Calculated properties

DFT-r2SCAN predicts that the In$_\text{Hf}$-Cu$_\text{i}$ associate in monoclinic HfO$_{2}$ (charge 0, atom: In with 7 O at 2.13 to 2.47 Å and 1 Cu at 2.46 Å, part of the defect) has a Bader charge of In (ground state) of 1.96 e.
DFT-r2SCAN gives In diffusion via vacancies in V$_{2}$N (P$\bar{3}$1m) (on the V sublattice, in a pair with one V vacancy) a Bader charge of In (at the transition state) of 0.38 e, a magnetic moment of In (at the transition state) of 0 μB, a relaxation volume (at the transition state) of 7.7 Å³, a shortest In-N distance (at the transition state) of 2.21 Å and a shortest In-V distance (at the transition state) of 2.73 Å.
DFT-r2SCAN gives In on Si's site in TaSi2 (P6222) a Bader charge of In of 0.01 e, a magnetic moment of In of 0 μB, a relaxation volume of 9.5 Å³, a shortest In-Si distance of 2.65 Å and a shortest In-Ta distance of 2.71 Å.
DFT-r2SCAN predicts that the In$_\text{Mo}$ defect in Mo$_{3}$Si (Pm$\bar{3}$n) has a Bader charge of In of 0.30 e, a magnetic moment of In of 0 μB, a relaxation volume of 6.5 Å³, a shortest In-Mo distance of 2.55 Å and a shortest In-Si distance of 2.78 Å.
r²SCAN on r²SCAN+rVV10 geometries predicts that a surface In atom (bonded to 5 O, and to F of the adsorbate; 1.2 Å below the adsorbate-free surface's top heavy atom; one of 2 alike) beside reacted WF6 (split into F5W (on In and O) and F (on In)) on bare bixbyite In2O3(111) (coverage 0.56 per nm²) (remark: other products may be lower) has a Bader charge of In (ground state) of 1.95 e, a Bader charge of In (with the core hole, counting its charge) of 2.39 e and a range of the initial-state In 3d5/2 shifts over the like atoms (highest less lowest) of 0.20 eV.
DFT-r2SCAN gives the Hf$_\text{Ga}$-In$_\text{Ga}$ associate in beta-Ga$_{2}$O$_{3}$ (charge +1, on the Ga site with 6 O at 1.94 to 2.07 Å, atom: In with 6 O at 2.06 to 2.23 Å, part of the defect) a Bader charge of In (ground state) of 1.97 e.
DFT-r2SCAN predicts that an In atom inserted into amorphous Ta$_{50}$C$_{25}$N$_{25}$ (initially placed in the largest voids and relaxed, averaged over sites) (remark: a learned potential made the glass) has a Bader charge of In (at the easiest hop's saddle) of 0.28 e, a Bader volume of In (at the easiest hop's saddle) of 17.9 Å³, a magnetic moment of In (at the easiest hop's saddle) of 0 μB and a distance from In to its nearest atom (at the easiest hop's saddle) of 2.26 Å.
r²SCAN on r²SCAN+rVV10 geometries predicts that an In atom (bonded to 3 Br, and to O of the surface) of intact adsorbed InBr3 on α-cristobalite SiO$_{2}$(101) slab with single (Q3) silanols at a coverage of 4.9 nm⁻² (surface coverage 0.61 nm⁻²) has a Bader charge of In (ground state) of 1.51 e, a Bader charge of In (with the core hole, counting its charge) of 1.82 e and an adsorbate's gain of Bader electrons with the core hole (which overstates the charge transfer) of 0.10.
r²SCAN on r²SCAN+rVV10 geometries predicts that a surface In atom (bonded to 3 P, and to O of the adsorbate; 2.5 Å below the adsorbate-free surface's top heavy atom) beside intact adsorbed O2 on clean InP(110) surface (surface coverage 0.68 nm⁻²) (remark: a bond of the surface opens) has a Bader charge of In (ground state) of 1.10 e and a Bader charge of In (with the core hole, counting its charge) of 1.29 e.